The (10-10) surface of Rh7B3 (P63mc) was studied in DFT (r2SCAN), where its E_vac − EF equals 4.77 eV.
Within r2SCAN+rVV10, the (010) surface of Sc3Ni2Si3 (Cmcm) (no spin) is found to have an E_vac − EF of 3.38 eV.
Within DFT (r2SCAN), PtNi3Ge4(210) (#11) (non-spin-polarized) is found to have an E_vac − EF of 4.97 eV.
Within DFT (r2SCAN), PtCs(21-30) (#194) is found to have an E_vac − EF of 1.94 eV.
Within DFT (r2SCAN), NiCo(02-21) (#166) is found to have an E_vac − EF of 4.69 eV.
Within DFT (r2SCAN), RhLa3O6(21-31) (#148) is found to have an E_vac − EF of 3.80 eV.
RhSm2Ge3(10-12) (#194) was studied in DFT (r2SCAN), where its E_vac − EF equals 3.32 eV.
RuCoNb(21-30) (#194) was studied in DFT (r2SCAN), where its E_vac − EF equals 4.39 eV.
Pt3LaAs(100) (#129) was studied in r2SCAN+rVV10, where its E_vac − EF equals 4.04 eV.
Pt7Pd(110) (#225) was studied in DFT (r2SCAN), where its E_vac − EF equals 5.32 eV.
Within DFT (PBEsol), cubic antiperovskite AlLa3N(110) is found to have an E_vac − EF of 2.21 eV.
Within r2SCAN+rVV10, the (10-12) surface of Tm3N2 (P-3m1) is found to have an E_vac − EF of 2.70 eV.
Pt4Mg7Ca3(20-3) (#12) was studied in DFT (r2SCAN), where its E_vac − EF equals 3.06 eV.
Ga2TcHf2(310) (#127) was studied in DFT (r2SCAN), where its E_vac − EF equals 4.50 eV.
Within DFT (r2SCAN), NiCoSi2(001) (#11) (non-spin-polarized) is found to have an E_vac − EF of 4.63 eV.
Within DFT (r2SCAN), AuNb4(010) (#69) is found to have an E_vac − EF of 4.47 eV.
Within DFT (r2SCAN), Ni8ZrYB2(10-11) (#191) (non-spin-polarized) is found to have an E_vac − EF of 4.12 eV.
ordered Hf0.25Zr0.75(10-10) (#191) was studied in DFT (r2SCAN), where its E_vac − EF equals 3.69 eV.
Within DFT (r2SCAN), Al2Cu3Ca(30-31) (#191) is found to have an E_vac − EF of 3.69 eV.
PdMg2La(010) (#63) was studied in DFT (r2SCAN), where its E_vac − EF equals 2.71 eV.
Within DFT (r2SCAN), the (312) surface of Co4Al (I4/m) is found to have an E_vac − EF of 4.38 eV.
Within DFT (r2SCAN), ordered TiGe0.25Si1.75(223) (#2) is found to have an E_vac − EF of 4.48 eV.
Within r2SCAN+rVV10, Ag2KTe2(10-1) (#11) is found to have an E_vac − EF of 3.89 eV.
Within DFT (r2SCAN), the (100) surface of δ′-Ti2N (I41/amd) is found to have an E_vac − EF of 3.26 eV.